polar orthorhombic (Pca21) ZrO2 with V on 12.5% of the cation sites and compensating vacancies on 3.12% of the cation sites, stress-free, one quasi-random Zr27V4O64 cell, uniform polarization reversal with the polar and spacer layers swapping roles / HSE06 on r2SCAN+rVV10 geometries (remark: not checked against measurements) / energy barrier for polarization reversal: 45.6 meV per formula unit
anatase TiO2 [#141], Mg in an interstitial position, in the energetically most favorable arrangement on its migration route / PBEsol (remark: not checked against measurements) / lowest principal value of the elastic dipole tensor for q = +2, EF = E_VBM (positive = expansive): 6.1 eV / intermediate principal double-force moment of the defect (elastic dipole, positive = expansive), charge +2, Fermi level at the top of the valence band: 9.2 eV / elastic dipole tensor, max. principal value (q = +2, EF at VBM, > 0 for expansion): 17.8 eV
W_Ru substitutional defect in amorphous Ru50Ta50, mean of the per-site values / r2SCAN (remark: a learned potential made the glass) / Bader charge on the W atom: 0.00 e / atomic volume of W from Bader analysis: 16.4 Å3 / W magmom: 0.0 Bohr magnetons / shortest W–X distance (X = any atom): 2.50 Å
Al(Me-amd)I adsorbed on Al/Ir-terminated IrAl(110), Me-amd: N,N'-dimethylacetamidinate / rev-vdW-DF2 (remark: some starts fell apart, so it may be short-lived) / C–C bond length in the adsorbate: 1.49 Å / d_Al–I of the adsorbed species: 2.87 Å